* CrHfN₂ (#141): r²SCAN density of states at the Fermi level with spin-orbit coupling 0.30 per eV per atom, cohesive energy per atom with spin-orbit coupling (SOC) 6.12 eV/atom
* ordered W₀.₃₇₅Mo₀.₆₂₅ (#229): r²SCAN density of states at the Fermi level with spin-orbit coupling 0.46 per eV per atom
* Cs3Tl2NpSe6 (C2/m): r2SCAN+rVV10 density of states at the Fermi level with spin-orbit coupling 0.43 per eV per atom
* Hf₄S (#13): r²SCAN density of states at the Fermi level with spin-orbit coupling 0.53 per eV per atom, cohesive energy per atom with spin-orbit coupling (SOC) 6.03 eV/atom
* Sr3Sn4Bi (I4/mcm): r²SCAN density of states at the Fermi level with spin-orbit coupling 0.49 per eV per atom
* AgCu₂SbSe₄ (#121): r²SCAN density of states at the Fermi level with spin-orbit coupling 0.04 per eV per atom
* Hf₄Nb₂Ga₃C₃ (#15): r²SCAN density of states at the Fermi level with spin-orbit coupling 0.34 per eV per atom
* Sc₄CoPt₃ (#47): r²SCAN density of states at the Fermi level with spin-orbit coupling 0.30 per eV per atom, cohesive energy per atom with spin-orbit coupling (SOC) 5.58 eV/atom
* Pd₂AlBi (#123): r²SCAN density of states at the Fermi level with spin-orbit coupling 0.33 per eV per atom
* LuCu₆O₈I (#225): r²SCAN density of states at the Fermi level with spin-orbit coupling 0.22 per eV per atom
* Sr₂Ir₂Ga₃ (#12): r²SCAN density of states at the Fermi level with spin-orbit coupling 0.45 per eV per atom
* LaIr₄Zn₈ (#139): r²SCAN density of states at the Fermi level with spin-orbit coupling 0.37 per eV per atom, cohesive energy per atom with spin-orbit coupling (SOC) 3.53 eV/atom
* Sr2Pt4Ga3As (P-4m2): r²SCAN density of states at the Fermi level with spin-orbit coupling 0.39 per eV per atom
* PdAu₇In₄ (#2): r²SCAN density of states at the Fermi level with spin-orbit coupling 0.33 per eV per atom
* B2 LiTl: r²SCAN density of states at the Fermi level with spin-orbit coupling 0.28 per eV per atom
* LaHf₂Co₉ (#166): r²SCAN density of states at the Fermi level with spin-orbit coupling 0.97 per eV per atom, cohesive energy per atom with spin-orbit coupling (SOC) 4.90 eV/atom
* SrMgAu₂Zn₂ (#164): r²SCAN density of states at the Fermi level with spin-orbit coupling 0.41 per eV per atom
* Y₃RhIr₂ (#65): r²SCAN density of states at the Fermi level with spin-orbit coupling 0.33 per eV per atom, cohesive energy per atom with spin-orbit coupling (SOC) 5.90 eV/atom
* CaPd₂Au₅ (#55): r²SCAN density of states at the Fermi level with spin-orbit coupling 0.26 per eV per atom
* Zr₂Ir₃Ga (#194): r²SCAN density of states at the Fermi level with spin-orbit coupling 0.72 per eV per atom
* Mg₂SnBi (#1): r2SCAN+rVV10 density of states at the Fermi level with spin-orbit coupling 0.07 per eV per atom
* Ca3Au8Sb3 (C2/m): r²SCAN density of states at the Fermi level with spin-orbit coupling 0.29 per eV per atom
* Ag₃Pd₃IrO₈ (#12): r²SCAN density of states at the Fermi level with spin-orbit coupling 0.23 per eV per atom
* Hf₄Co₃Al₁₆ (#123): r²SCAN density of states at the Fermi level with spin-orbit coupling 0.32 per eV per atom, cohesive energy per atom with spin-orbit coupling (SOC) 4.54 eV/atom
* Hf₂Zr₃Sb₃ (#193): r²SCAN density of states at the Fermi level with spin-orbit coupling 0.68 per eV per atom
* La2Pt2Sn (P4/mbm): r²SCAN density of states at the Fermi level with spin-orbit coupling 0.50 per eV per atom
* Ba₆Ag₅Au (#65): r²SCAN density of states at the Fermi level with spin-orbit coupling 0.90 per eV per atom
* Ti₃TaMo (#12): r²SCAN density of states at the Fermi level with spin-orbit coupling 1.16 per eV per atom
* Y3UZr2N6 (C2/m): r²SCAN density of states at the Fermi level with spin-orbit coupling 0.35 per eV per atom
* Sc2AuGa2 (P4/mbm): r²SCAN density of states at the Fermi level with spin-orbit coupling 0.50 per eV per atom
* ScRuSb (#62): r²SCAN density of states at the Fermi level with spin-orbit coupling 0.20 per eV per atom
* Y₃RhPt₂Sn₃ (#189): r²SCAN density of states at the Fermi level with spin-orbit coupling 0.39 per eV per atom